When hcp Pb (P63/mmc) is calculated with DFT (PBE), the energy of formation is 0.01 eV per atom.
We ran DFT (r2SCAN) on rhombohedral Bi5Cu3I12 (#146) (no spin) and found that its energy of formation is -0.33 eV per atom.